DFT results

r2SCAN with spin–orbit coupling predicts that Bi2SnTe4 (R-3m) has a r2SCAN+SOC band gap of 0.00 eV.
r2SCAN with spin–orbit coupling predicts that K4Na2BiP (P-6m2) has a r2SCAN+SOC band gap of 0.00 eV.